Calculated properties

Q: What does G₀W₀@r²SCAN give for K3SrHf2W2O12 (P-4m2, tetragonal)?
A: The band narrowing at E_F from r2SCAN to G0W0 is 6 %, the width of the occupied bands in r²SCAN-based single-shot GW is 0.33 eV and the G_0W_0(r²SCAN) QP spectral weight Z at the Fermi energy is 0.59.

Task: estimate the G₀W₀@r²SCAN result for KBa3Hf2Nb2O12 (P4/mmm, tetragonal).
Answer: band narrowing at E_F from r2SCAN to G0W0 3 %, width of the occupied bands in r²SCAN-based single-shot GW 0.80 eV and G_0W_0(r²SCAN) QP spectral weight Z at the Fermi energy 0.59